Simulation summary

r2SCAN+D4 run on antimony oxychloride (SbOCl) (No. 129) finished: energy of formation = -1.28 eV per atom [measured: SbOCl (monoclinic, P21/c): formation enthalpy -374 kJ/mol]
Our DFT code (LDA, rigid bands) run on Br|Si5|H at +2.1% strain with 4×10¹² holes per cm² finished: Stark shift of the gap = 21 meV, gate voltage = -1.36 V, capacitance-equivalent thickness = 1.71 nm
r2SCAN run on BaGe₂Mg₂ (No. 139) finished: theoretical band gap = 0.00 eV
r2SCAN run on GdPt2B2C (I4/mmm) finished: largest atomic moment = 6.98 μB, magnetisation = 0.00 T, size of the spin polarisation at Fermi level = 0.0 %, lead of parallel spins over the best other order = -3 meV per magnetic atom
HSE06 run on half-Heusler LuPdSb (F-43m) finished: theoretical band gap = 0.38 eV
r2SCAN+rVV10 run on (110)-oriented marcasite iron ditelluride surface (No. 58), ISPIN = 1 (remark: may be polar) finished: surface energy = 1.22 J/m²
Our DFT code (PBEsol) run on Si: silicon with 1 P added and 3 Si removed, in charge state −1, structure d1e729 finished: energy from the start = -0.22 eV
r2SCAN run on Al₂Re (No. 139) finished: energy of formation = -0.30 eV per atom
r2SCAN run on Al₆CaMg₂O₁₂ (No. 174) finished: theoretical band gap = 3.86 eV
Our DFT code (PBEsol) run on InP: InP with 2 N added, and 2 In and 1 P removed, structure c5a372 finished: energy from the start = -1.79 eV
r2SCAN run on lithium platinate (Li₂PtO₃) (No. 12), (112̄) facet (remark: may be polar) finished: surface energy = 1.61 J/m²
Our DFT code (LDA) run on HfN/HfO₂/SiO₂ structure (t_HfO₂ = 2.3 nm, t_SiO₂ = 0.7 nm) whose cap, oxygen, contact and second planes respectively contain 2 Al, 3 vacant site(s), 4 vacant site(s) and 3 O finished: threshold voltage = -0.246 V, log10 of the gate leakage = -3.54 A/cm², effective work function = 3.97 eV, work of separation = 5.71 J/m²
RPBE run on Tm3Ni2In4 (P-6), (10-10) surface finished: adsorption energy of H by RPBE = -0.58 eV
VASP (PBEsol with hybrid band edges) run on 4H-SiC co-doped with Al (10^18.1 cm⁻³) and Ge (10^19.8 cm⁻³) and grown at 1750 °C with an anion share of 1 (remark: in holes, at the solubility limit) finished: log10 of the doping limit per cm³ = 17.39
r2SCAN run on (011)-oriented MnP-type nickel monosilicide surface (No. 62) finished: barrier to splitting gaseous NH3 in r2SCAN = 0.00 eV, barrier to splitting adsorbed NH3 in r2SCAN = 0.77 eV, transition-state energy for splitting NH3 in r2SCAN = -0.15 eV, adsorption energy of whole NH3 in r2SCAN = -0.92 eV, energy of NH3's fragments side by side in r2SCAN = -1.69 eV
r2SCAN, against HSE06's band edges run on LuInS3 (R-3), P on S's site finished: defect's donor level, below the conduction-band bottom = 1.41 eV, defect's acceptor level, above the valence-band top = 1.38 eV, defect's deepest level, from the nearer band edge = 1.38 eV
HSE06 run on palladium sulfate (PdSO₄) (No. 15) finished: theoretical band gap = 3.16 eV
PBE run on (211)-oriented BeIr₂ surface (No. 140) finished: surface energy = 2.10 J/m²
r2SCAN run on ThCu2P2 (P-3m1) finished: net moment = 0.00 μB per atom
HSE06 run on TlF (Pbcm) finished: theoretical least direct gap = 3.84 eV
r2SCAN run on Pr2YPt2 (R-3) (remark: 4f moments left out) finished: net moment = 0.00 μB per atom
VASP (PBEsol) run on crystal of InAs grown at anion share 0.54 and a temperature of 900 °C, with zinc doping of 10^18.85 per cm³ (remark: in holes, at the solubility limit) finished: log10 of the doping limit per cm³ = 20.60
r2SCAN run on (010)-oriented Ga₂Zr surface (No. 63) finished: surface energy = 0.59 J/m²
r2SCAN run on O₄PPr₃Zn (No. 166) finished: volume = 17.3 Å³ per atom